Simulation summary

At the r²SCAN level, HfMo3 (space group Immm) shows a calculated band gap with spin-orbit coupling of 0.00 eV.
At the r²SCAN level, Zr3InS (space group C2/m) shows a mean Bader basin volume (Zr) of 19.1 Å³, a mean Bader basin volume (In) of 27.3 Å³ and a mean Bader basin volume (S) of 20.8 Å³.